Formula; Space group; Case; Functional; Result
ZnGeSn2O6; R3, No. 146; -; DFT-PBEsol; "C33 201.9 GPa; C44 67.36 GPa; Voigt-Reuss-Hill Poisson ratio ν_VRH 0.357; longitudinal sound speed in the polycrystalline material 5.989 km/s; aggregate shear-wave velocity VS 2.823 km/s; θD^el 412.9 K"
NiZnAl4; I422; (100) surface, 9.1 Å film; DFT (r2SCAN); electronic DOS in a window of about ±0.2 eV centered on the Fermi energy 0.387 states/eV per atom